gas-phase dissociative ionization e⁻ + InH(NEt2) → InH⁺ + NEt2 + 2 e⁻ | PBE0-D3(BJ)//ωB97X-D3(BJ) (remark: not checked against measurements) | thermochemical onset at 0 K: 8.96 eV
IGZO [P2/m, monoclinic], zinc-on-gallium antisite defect, Ga and Zn ordered in rows, charge +1, spin 1, about Cs symmetry, nucleus: Ga with 5 O at 1.85 to 2.15 Å, 1.93 Å from the atom with the most spin, mean of 2 alike | r2SCAN on HSE06 geometries (remark: a mean over unlike nuclei or directions; the sign means little, as η is near 1) | ⁶⁹Ga quadrupole coupling constant: 11.2 MHz
organosilicate glass (SiCOH) with CH3/Si = 1 (Si22C22O33H66 model), reaction Si-CH3 + H2 → Si-H + CH4 of one molecule with one Si-CH3 bond, attack at the Si of one SiO2C2 unit, 1.86 Å bond picked for low saddle-point energy, leaving C attached to 3 H and 1 Si at 110°, 111° and 112° to this bond | PBE0-D3(BJ) on r2SCAN+rVV10 geometries (remark: the same calculation in r2SCAN+rVV10 missed its lab check on reaction energies; the glass is a bond-switching model) | final-state energy relative to the free reactant molecule and pristine glass (by-product in the gas phase, negative if exoergic): -0.07 eV
MoP [P-6m2], free-standing 0.48 nm thick (0001) film, 3 atomic layers, both faces P-terminated, 300 K, current along [1-100] | PBEsol on rescaled r2SCAN geometries (remark: not checked against measurements; a lower magnetic state may have been missed) | Sharvin conductance per unit width: 7.95 G₀/nm | conductance per unit cross-section in the ballistic limit: 1.30 ×10¹⁵ S/m² | ballistic G/A as a fraction of the bulk value: 2.10 | conductivity relative to bulk at the same constant relaxation time: 1.20